{"compound": "C8H7ClO2Ru", "space_group": "P-1", "method": "GW (G0W0 from r²SCAN)", "calculated bandgap energy [eV]": 5.10}
{"compound": "Sr2MgH6", "space_group": "P-3m1", "system": "uniaxial [11-20] strain of +2%", "method": "DFT-LDA", "calculated bandgap energy [eV]": 2.31}
{"compound": "In3GaAl3As7", "space_group": "R3m", "method": "HSE06 hybrid DFT", "calculated bandgap energy [eV]": 1.10}
{"compound": "SbSe2", "space_group": "Pa-3", "method": "rev-vdW-DF2", "calculated bandgap energy [eV]": 0.00}
{"compound": "magnesium iron hydride", "space_group": "Fm-3m", "method": "PBE0", "calculated bandgap energy [eV]": 4.65}
{"compound": "La4IrRh3Au2", "space_group": "Cm", "system": "uniaxial [100] strain of +2.25%", "method": "HISS+SOC", "calculated bandgap energy [eV]": 0.00}
{"compound": "wurtzite-stannite Cu2HgGeS4", "space_group": "Pmn2_1", "measured": "band gap = 1.6 eV (high-temperature orthorhombic)", "method": "HSE06 hybrid DFT", "calculated bandgap energy [eV]": 1.30}
{"compound": "Ni3Sn4", "space_group": "C2/m", "system": "+1.5% shear strain between [001] and [010]", "measured": "unstrained Ni3Sn4 (C2/m): band gap = 0 eV (metallic, no gap)", "method": "GGA-PBEsol", "calculated bandgap energy [eV]": 0.00}
{"compound": "TaMo2", "space_group": "Fd-3m", "system": "lattice parameters set to TaCr2 values", "method": "HSE06 hybrid DFT", "calculated bandgap energy [eV]": 0.00}
{"compound": "MnFe3Pd3Ni", "space_group": "Pmm2", "system": "+2.4% biaxial strain in the (001) plane, other dimensions held", "method": "GGA-PBEsol", "calculated bandgap energy [eV]": 0.00}
{"compound": "Mg2GeO4", "space_group": "I-42d", "system": "+1.5% biaxial strain in the (001) plane", "measured": "Mg2GeO4 (spinel, Fd-3m): optical gap = 5.1 eV (film, spectroscopic ellipsometry)", "method": "GGA-PBEsol", "calculated bandgap energy [eV]": 3.21}
{"compound": "ZnSiPSb", "space_group": "Cc", "system": "lattice parameters set to ZnSiPAs values", "method": "HSE06 hybrid DFT", "calculated bandgap energy [eV]": 1.12}
{"compound": "MgCdGe", "space_group": "F-43m", "system": "uniaxial [111] strain of +1.5%", "method": "HSE06 hybrid DFT", "calculated bandgap energy [eV]": 0.00}
{"compound": "MnFeNi4Ga2", "space_group": "P4/mmm", "system": "+3% uniaxial strain along [001]", "method": "GGA-PBEsol", "calculated bandgap energy [eV]": 0.00}
{"compound": "Hf3TiTa4Si4", "space_group": "Amm2", "system": "uniaxial [010] strain of -2%", "method": "HSE06 hybrid DFT", "calculated bandgap energy [eV]": 0.00}
{"compound": "HfPtS3Te", "space_group": "P3m1", "method": "vdW-DF3-opt2", "remark": "doubtful: the gap is so narrow that the bands may be crossed or inverted", "calculated bandgap energy [eV]": 0.10}